Simulation summary

Li2B4O7 (I41cd) by r2SCAN, quasi-harmonic to first order → direction-averaged linear expansion coefficient αL(300 K) computed with the r2SCAN functional -1.4 ppm/°C, mean linear CTE (300–1000 K, r2SCAN) 0.2 ppm/°C, r2SCAN-calculated mean Grüneisen constant at 300 K -0.070, αV BT (300 K, r²SCAN) -0.16 MPa/K [measured: linear thermal expansion coefficient 3.74 10⁻⁶/K (along c)]